Computed values

compound  space group  system  functional  remark  result
diamond cubic Si  -  substitutional copper impurity, most stable configuration of each charge state  HSE06  the spin is unsure; a charge isn't stable at this strain  change in formation energy at +2% biaxial strain in the (001) plane in the most favourable orientation (charge +1, Fermi level at the valence band top) 10 meV
bixbyite In2O3  -  carbon atom occupying an oxygen lattice site next to a fluorine atom occupying an oxygen lattice site, most stable configuration of each charge state  HSE06  a charge isn't stable at this strain; not checked against measurements  change in formation energy at +2% biaxial strain in the (001) plane in the most favourable orientation (charge -1, Fermi level at the valence band top) -306 meV
zinc-blende Si0.5Ge0.5  No. 216  silicon vacancy next to hydrogen at an interstitial site, chemically ordered alloy, most stable configuration at every charge state  HSE06  a charge isn't stable at this strain; not checked against measurements  change in formation energy at +2% biaxial strain in the (001) plane in the most favourable orientation (charge +1, Fermi level at the valence band top) 95 meV
cubic BAs  F-43m  vacancy of B next to interstitial H, in its lowest form at each charge  HSE06  it may have changed its form; not checked against measurements  change in formation energy at +2% biaxial strain in the (001) plane in the most favourable orientation (charge -1, Fermi level at the valence band top) -364 meV